Computed values

| Crystal | Space group | System | Theory | Remark | Volume [Å³ per atom] |
|---|---|---|---|---|---|
| RhAsSe | #198 | at 5 GPa | PET-OMAD-S (machine-learned potential) | - | 16.7 |
| LaSbO4 | #88 | - | DFT (PBEsol) | - | 14.1 |
| BaMn2Sb2 | #69 | - | r2SCAN meta-GGA | doubtful: it relaxed to a cell whose proportions differ from the given one's by over 8% | 28.8 |
| Na2SrPbCl6 | R3 | - | r2SCAN meta-GGA | - | 28.6 |